Computed values

Formula  System  Functional  Remark  ΔΦ [eV]
bare ZrN(100)  ordered monolayer of the phosphonic acid C18H39O3P (R-PO(OH)2 → RPO3H* + ½ H2, R = octadecyl), 4.77 molecules per nm², 1 per cell  optB88-vdW on rev-vdW-DF2 geometries  this kind of calculation missed its lab check; such changes were mostly too negative; noisy by about 0.05 eV  0.21
(0001) face of bare cobalt  ordered monolayer of the alkyne C20H38 (R-C≡CH → RCC* + ½ H2, R = octadecyl), 4.76 molecules per nm², 1 per cell  BEEF-vdW on rev-vdW-DF2 geometries  this kind of calculation missed its lab check; such changes were mostly too negative  -1.16